Task: estimate the HSE06 result for Ca6SiN2Se (Imm2).
Answer: magnetization M 0.0 μB per atom

Q: What does HSE06 give for ThSeS (Pnma)?
A: The magnetization M is 0.0 μB per atom.

Q: What does HSE06 give for BaZn2P2 (Pnma)?
A: The magnetization M is 0.0 μB per atom.

Task: estimate the r²SCAN+rVV10 result for Hf4N3Cl2 (R3m).
Answer: magnetization M 0.0 μB per atom

Task: estimate the r2SCAN result for GdCo2B2 (I4/mmm) (remark: the magnetic order is undecided).
Answer: magnetization M 1.4 μB per atom
In the lab, GdCo2B2 (I4/mmm) shows a saturation moment per atom of 1.28 μB.

Q: What does r2SCAN give for FeNi2P2 (C2/m)?
A: The magnetization M is 0.0 μB per atom.